Computed values

| formula | space group | case | functional | remark | formation enthalpy [eV] |
|---|---|---|---|---|---|
| Zn2PI | - | neutral I vacancy in a sheet, 36-atom cell, from the pure elements | PBE | doubtful | 2.21 |
| tetragonal AlC2InTi6 | P4/mmm, no. 123 | V_Ti[0] defect (site 2 of 3), relative to the pure elements, supercell of 30 atoms | r2SCAN | doubtful: it includes the strain energy of another functional's geometry | 2.83 |
| trigonal CHfMo | P3m1, no. 156 | V_Hf[0] defect, relative to the pure elements, supercell of 27 atoms | WC | doubtful: it includes the strain energy of another functional's geometry | 5.10 |
| ThSc3As4 | Pm-3m | neutral Th vacancy, 32-atom cell, from the pure elements | r2SCAN | - | 4.13 |
| trigonal CGeSi4 | P3m1, no. 156 | O_i[0] defect, relative to the pure elements, supercell of 24 atoms | PBEsol | - | -3.01 |
| trigonal ordered GaTe0.25Se0.75 | P3m1, no. 156 | V_Se[0] defect (site 1 of 3), relative to the pure elements, supercell of 32 atoms | PET-OMAD-S+D3(BJ) (machine-learned potential) | - | 2.96 |
| tetragonal Ag2AlGaTe4 | I-4, no. 82 | V_Ag[0] defect (site 2 of 2), relative to the pure elements, supercell of 32 atoms | PBE | doubtful | 0.67 |
| fluorite-type CoSi2 | Fm-3m, no. 225 | V_Si[0] defect, 48-atom supercell, Co-rich conditions | LDA | doubtful | 1.78 |
| PbGe3O8 | Immm | neutral Ge vacancy (site 2 of 2), 24-atom cell, from the pure elements | PBEsol | - | 10.92 |
| orthorhombic BrCsF4 | Immm, no. 71 | V_F[0] defect (site 1 of 3), relative to the pure elements, supercell of 24 atoms | PBEsol | - | 2.55 |
| hexagonal CSn | P63mc, no. 186 | Sn_C[0] defect (site 1 of 3), 48-atom supercell, Sn-rich conditions | r²SCAN+rVV10 | - | 4.92 |
| Rh3Al | P63/mmc | neutral Rh vacancy, 24-atom cell, Rh-rich | LDA | doubtful: it includes the strain energy of another functional's geometry | 2.02 |
| monoclinic HfO8Ti2Zr | P2, no. 3 | Zr_Ti[0] defect (site 2 of 2), relative to the pure elements, supercell of 24 atoms | rSCAN | doubtful: it includes the strain energy of another functional's geometry | -1.32 |
| NbS2 | - | V_Nb[0] defect in a sheet, 36-atom supercell, S-rich conditions | PBEsol | - | 3.16 |
| rhombohedral BiLi2NbO6 | R3, no. 146 | V_Bi[0] defect, relative to the pure elements, supercell of 40 atoms | PBEsol | - | 8.60 |
| SnGe2Si3N8 | C2 | neutral Si-on-Ge antisite, 28-atom cell, from the pure elements | PBEsol | - | -2.25 |
| MnP-type NiSi | Pnma, no. 62 | V_Ni[0] defect, 32-atom supercell, Ni-rich conditions | PBE | - | 1.97 |
| hexagonal ScSn3 | P63/mmc, no. 194 | Sc_Sn[0] defect, 24-atom supercell, Sc-rich conditions | r2SCAN | doubtful: it includes the strain energy of another functional's geometry | -1.90 |
| trigonal AlGaNP | P3m1, no. 156 | P_i[0] defect, +0.8% biaxial (0001) strain, 32-atom supercell, elemental reference states | r2SCAN | - | 2.46 |
| AlGaN2 | P3m1 | neutral Al-on-Ga antisite, 36-atom cell, from the pure elements | LDA | - | -1.88 |
| ZnCo2S4 | Fd-3m | neutral Co vacancy, 28-atom cell, from the pure elements | MACE-MPA-0 (machine-learned potential) | - | 2.85 |
| L11 CuPt | R-3m, no. 166 | V_Cu[0] defect, 32-atom supercell, Cu-rich conditions | MACE-MPA-0 (machine-learned potential) | - | 1.07 |
| cubic CaCd2La | Fm-3m, no. 225 | La_Cd[0] defect, relative to the pure elements, supercell of 32 atoms | PET-MAD-S 1.6 (machine-learned potential) | - | 1.56 |
| rhombohedral ordered Hg0.5Zn0.5O | R3m, no. 160 | Cu_i[0] defect, relative to the pure elements, supercell of 28 atoms | PBEsol | - | 0.35 |